Simulation summary

ZrIrSb (F-43m), (110) surface by r2SCAN+rVV10 -> γ$_{surf}$ 2.0 J m⁻²
BSI (Pca21), (010) surface by r2SCAN+rVV10 -> γ$_{surf}$ 0.2 J m⁻²
β-zinc molybdenum oxide (010) by DFT (r2SCAN) -> γ$_{surf}$ 0.4 J m⁻²
Lu$_3$Mg$_2$GaGe$_2$O$_{12}$ (001) (I4$_1$/acd, no. 142) by DFT (r2SCAN) (remark: may be polar) -> γ$_{surf}$ 2.0 J m⁻²